{"compound": "IrSi", "space_group": "Pnma", "system": "Fe migration by the vacancy mechanism, on Ir's site, paired with a vacancy of Ir, axes b < a < c", "method": "r2SCAN meta-GGA", "remark": "not checked against measurements; an upper bound; activation energies built on it missed their lab check", "migration barrier Em (∥ [010]) [eV]": 2.98, "in-plane (100) migration barrier, upper bound [eV]": 3.12, "upper bound on the 3D migration barrier [eV]": 3.18, "highest transition-state energy among the impurity hops, referenced to the ground-state impurity–vacancy complex [eV]": 2.56}
{"compound": "TiSi2", "space_group": "Cmcm, No. 63", "system": "interstitial Al (Al(i)) diffusion, setting with a shortest and b longest", "method": "PBEsol on r²SCAN geometries", "remark": "not checked against measurements", "in-plane migration barrier, (010) plane [eV]": 1.09, "Em (3D) [eV]": 1.97, "solution energy at the highest saddle point, relative to bulk Al [eV]": 5.43}
{"compound": "Si surface vacancy on C11b MoSi2(103) with Mo/Si termination", "system": "ideal bulk termination", "method": "GGA-PBEsol", "remark": "the same calculation in r2SCAN missed its lab check on pure metals' adatoms; this ideal face wouldn't be stable in equilibrium", "energy barrier to migration parallel to [010] [eV]": 1.09, "hopping barrier across [010] [eV]": 1.95}
{"compound": "α-quartz GeO2", "space_group": "P3121", "system": "Fe migration by the interstitial mechanism, path: the lowest for long-range travel along one line, charge +2", "method": "GGA-PBEsol", "remark": "not checked against measurements", "diffusion barrier [eV]": 0.20}